Simulation summary

Calculations on Au2SbAsS4 (space group P1) with DFT (r2SCAN) (remark: doubtful: the cell and its end members may not have kept one structure) yield a mixing enthalpy with respect to P-1 AuSbS2 and P-1 AuAsS2 of 4.925 meV/atom.